Calculated properties

With r2SCAN, we obtain for intermetallic In2Sn7 [P-31m] (+1% (0001) biaxial strain, out-of-plane dimension fixed) a DOS within ~0.2 eV of EF of 0.429 states/eV per atom and an average of the two in-plane principal stresses (tension taken as positive) of 1.115 GPa.
With LDA, we obtain for MnFe3PtNi [Pmm2] (remark: doubtful) a formation enthalpy of -0.04 eV per atom.
With EAM (force field), we obtain for intermetallic PtCo3Ni [R3m] (uniaxial [010] strain of +1.5%, laterally clamped) a strain-induced change in total energy of 2.218 meV per atom and a uniaxial stress σ (positive in tension) of 3.920 GPa.
With HSE06+D3(BJ), we obtain for Sn3S3Se2Te [P3m1] (remark: doubtful: it includes the strain energy of another functional's geometry) a formation enthalpy of -0.42 eV per atom.